Computed values

LDA on r2SCAN+rVV10 geometries gives a freestanding (010)-oriented Hf₀.₅Zr₀.₅O₂ thin film 6 cation layers thick, cut from the ferroelectric orthorhombic Pca2_1 phase (polar axis c, Hf and Zr in alternate planes, 2×1 cell, bare, doped with 2 Y for Hf and 1 O vacancy per 53 Å² cell, dopants in the middle layers) (remark: not checked against measurements; includes a rearrangement of a face) a dopant solution energy (bixbyite Y₂O₃ consumed, monoclinic HfO₂ formed) of -0.198 eV per Y and an absolute value of the change in the vacuum potential jump on dopant incorporation of 0.10 eV. PBEsol on r2SCAN+rVV10 geometries predicts that an m-ZrO₂ (-111) slab in vacuum (P21/c, 6 cation layers) (2×1 cell, bare, doped with 2 Y for Zr and 1 O vacancy per 89 Å² cell, dopants in the outermost cation layer) (remark: not checked against measurements) has a dopant solution energy (bixbyite Y₂O₃ consumed, monoclinic ZrO₂ formed) of -0.367 eV per Y and a doping-induced shift of the dopant-side vacuum level relative to the far-side vacuum level of -0.47 eV. r2SCAN on r2SCAN+rVV10 geometries predicts that an isolated slab of 6 cation layers cleaved from bulk rutile TiO₂ (P42/mnm) along the (110) plane (2×1 cell, bare, doped with 2 Y for Ti and 1 O vacancy per 38 Å² cell, dopants in the outermost cation layer) (remark: not checked against measurements; includes a lasting rearrangement of the host) has a solution energy (taking up bixbyite Y2O3 and giving off rutile TiO2) of 0.380 eV per Y and a doping-induced shift of the dopant-side vacuum level relative to the far-side vacuum level of -0.59 eV.